r2SCAN+rVV10 run on NbCo4Cu (F-43m), neutral Cu vacancy, 24-atom cell finished: electronic density of states near the Fermi level (within about 0.4 eV) = 0.959 states/eV per atom, spin polarisation in the vicinity of the Fermi level = -50.73 %, largest local magnetic moment (spin contribution) = 1.675 μ_B
r²SCAN run on PtPdNi2Si2 (P4mm), neutral Si_Pt, supercell size: 24 atoms finished: electronic density of states near the Fermi level (within about 0.4 eV) = 0.303 states/eV per atom
r2SCAN+SOC run on La4SnPTe2 (P2/m), neutral Sn-on-La antisite (next to 1 P, 2 Sn and 3 Te), 32-atom cell, from the pure elements (remark: doubtful: it includes the strain energy of another functional's geometry) finished: E_form = 2.97 eV
PET-OMat-S (machine-learned potential) run on Hf2IrNi3Si4 (P-4m2), vanadium at the Hf position, 1 in every 8 substituted finished: energy of substitution = 2.06 eV